Ca10N4Se3S (P1); PBEsol; polycrystalline transverse sound velocity 3.073 km/s; elastic Debye temperature θ_D 370.0 K